Computed values

| compound | space group | system | functional | E_f [eV] |
|---|---|---|---|---|
| BaClBr | Pnma | neutral Ba vacancy, 24-atom cell, from the pure elements | r2SCAN+D4 | 8.88 |
| Ge3Si | P2_1/m | neutral Ge-on-Si antisite, in the germanium-rich limit, using a cell of 32 atoms | DFT (PBEsol) | 0.08 |